Calculated properties

compound	space group	system	theory	bulk modulus [GPa]
rhombohedral InSnSe	R-3m, #166	-	SevenNet-l3i5+D3(BJ) (machine-learned potential)	32
monoclinic La2ScAlO6	C2/m, #12	-	PBEsol	179
monoclinic Y4SnAsS2	P2/m, #10	-	PBEsol	80
trigonal InAlB2N4	P3m1, #156	-	PBEsol	220
monoclinic Cd2Pb4I11Br	Pm, #6	with the lattice vectors of Sr2Pb4I11Br	rVV10	11
tetragonal Zr2Ir3CuSi4	P-4m2, #115	-	PBEsol	202
tetragonal CrPd5P	P4/mmm, #123	-	MACE-MPA-0 (machine-learned potential)	142
Pb5Sn2Te7	Immm	-	GFN1-xTB (tight binding)	99
triclinic CdGa2S2Se2	P1, #1	with the lattice vectors of MnGa2S2Se2	HSE06	44
orthorhombic MgPt2	Pnma, #62	-	PET-OMat-S (machine-learned potential)	158
orthorhombic TiNi5	Cmmm, #65	-	SevenNet-l3i5 (machine-learned potential)	184
KNaBeGeBr6	R3	-	PET-MAD-S 1.6+D3(BJ) (machine-learned potential)	14
monoclinic Y4STe5	C2/m, #12	-	r2SCAN	34
orthorhombic Ag6InGe	Fmmm, #69	-	SevenNet-0 (machine-learned potential)	85
hexagonal CsZnP	P-6m2, #187	-	HSE06	36
TiTaFeCo	F-43m	-	PBEsol	214